KGaTe (Imma) by DFT (r2SCAN) → ρ_calc 3.98 g/cm3, cohesive energy Ec 2.70 eV/atom, total density of states (TDOS) at EF 0.022 per eV per atom
DyVO3 (Pnma) by DFT (r2SCAN) → formation energy from the elements -3.33 eV/atom
KClO4 (Pnma) by hybrid DFT (HSE06) → calculated bandgap 8.01 eV [experimental value: band gap = 6.0 eV (approximate value)]
La9ErO15 (P1) by hybrid DFT (HSE06) (remark: 4f levels left out) → calculated band gap including spin-orbit coupling 5.30 eV